First-principles data

r²SCAN+rVV10 gives a Ni_{Co} center in TlCoB2O6 (space group No. 148) (1 out of 4) (remark: doubtful: the cells may be in different spin or electronic states, so their differences needn't come from the stated change) a substitution energy of 2.40 eV.